First-principles data

crystal, case, method, Cl-H bond length of the adsorbed species [Å]
HCl* on NiSi₂(111) (Si-terminated) with 5.2 Cl per nm² pre-adsorbed, 1.15 nm² surface supercell, rev-vdW-DF2, 1.31